DFT results

Q: What does DFT-r2SCAN give for Hf₃Al₃C₅ (P6₃/mmc, no. 194) (-1% biaxial strain in the (0001) plane)?
A: The computed band gap is 0.0 eV.